Computed values

## amorphous indium gallium zinc oxide with an atomic ratio of In:Ga:Zn = 1:1:4, O atom (bonded to 1 In and 3 Zn; 3.17 Å from the defect) at an O vacancy holding one H (charge -1; as H on metal; the missing O was bonded to 1 In and 2 Zn; nearest metals Zn at 1.6 Å, Zn at 1.8 Å, In at 1.8 Å, Zn at 2.8 Å and In at 2.9 Å)
HSE06 on r2SCAN geometries results
remark: such values missed their lab check; a learned potential made the glass; metals trap two of the electrons, and in HSE06 such forms are almost never as stable as charge +1
¹⁷O quadrupolar coupling constant C_Q: -1.62 MHz

## 4H-SiC, P incorporated on the C sublattice complexed with vanadium incorporated on the Si sublattice, 4H polytype, charge +1, spin 1/2, on the quasi-cubic site of C and the quasi-cubic site of Si, about Cs symmetry, nucleus: C with 4 Si at 1.86 to 1.89 Å, 4.03 Å from the atom with the most spin, mean of 2 alike
r2SCAN on HSE06 geometries results
Voronoi atomic spin population ρ: 0.009 electrons

## hydroxylated α-Al2O3(1-102), with 4.1 terminal OH and 4.1 bridging OH per nm², etch step *Al + *OH + HF(g) → *Al-F + H2O(g) (HF turning OH into H2O), 1.22 nm² cell
rev-vdW-DF2//r2SCAN+rVV10 results
remark: not checked against measurements
reaction energy ΔE_r (free reactants → free products): -0.21 eV
energy of the separated products relative to the separated reactants for the best site found: -0.51 eV
relative energy of the adsorbed product state (separated reactants = 0): -1.86 eV

## amorphous In2O3, O atom (bonded to 4 In at 2.13 to 2.23 Å), defect-free, quenched sample 6
r2SCAN with semicore states results
remark: such values missed their lab check; a learned potential made the glass
¹⁷O quadrupolar coupling constant C_Q: -1.98 MHz

## β-Si3N4(0001) with NH2 and NH coverages of 6.0 and 6.0 nm⁻², etch step (*N)ZrF3 + HF(g) + H2O(g) → *NH + H2O(g) + ZrF4(g) (HF breaking the last Zr-N back bond, with H2O as the proton's relay; once the site has reacted with 2 HF; Zr in place of the reacting Si atom; the site also has a dative bond to *NH2), 1.50 nm² cell
r2SCAN+rVV10 results
remark: not checked against measurements
energy change on co-adsorbing the two unreacted molecules (negative means bound): -1.63 eV
reaction energy ΔE_r (free reactants → free products): 0.33 eV
relative energy of the adsorbed product state (separated reactants = 0): -2.32 eV
combined desorption energy of the two volatile products: 2.66 eV

## amorphous In-Zn oxide (In:Zn = 2:1), O atom (neighbours In at 2.17 Å (which has 5 O), In at 2.18 Å (4 O), In at 2.26 Å (6 O), In at 2.30 Å (6 O); 3.77 Å from the defect) at an O vacancy (charge 0; the missing O was bonded to 2 In and 1 Zn; nearest metals In at 1.5 Å, In at 1.9 Å, Zn at 2.1 Å, Zn at 3.6 Å and In at 3.6 Å)
r2SCAN with half a core hole results
remark: such values missed their lab check; a learned potential made the glass; includes a lasting rearrangement of the glass
O K-edge onset energy relative to that of the same atom in the defect-free cell: -0.08 eV
O K-edge XANES centroid shift (same atom, with defect minus without): -0.09 eV

## WN (#221), S interstitial, most stable site, S takes a site of N and pushes that atom out, S next to 4 W and 8 N, host N displaced off the lattice sites, S taken from S2 gas
r2SCAN meta-GGA results
remark: not checked against measurements; the lowest interstitial has a host atom off its site, which may take a high barrier to reach; in the undisturbed crystal it would dissolve less, bind to vacancies more strongly and perhaps move faster
dissolution energy neglecting zero-point vibrations: 2.21 eV
ZPE-corrected solution energy: 2.26 eV

## amorphous SiO2 with 4.1 × 10¹⁴ OH groups/cm², reaction (O)2ZrCl2* + H2O → (O)2ZrCl(OH)* + HCl (co-reactant's ligand exchange; following O-H* + ZrCl4 → O-ZrCl3* + HCl and then O-H* + O-ZrCl3* → (O)2ZrCl2* + HCl; the grafted Zr is bonded to two O and one OH of the surface), 1.45 nm² cell
HSE06-D3(BJ)//r2SCAN+rVV10 with a CCSD(T) cluster correction results
remark: not checked against measurements; includes a rearrangement of the surface; one patch of a glass that a learned potential made
adsorption energy prior to reaction (negative values indicate binding): -1.02 eV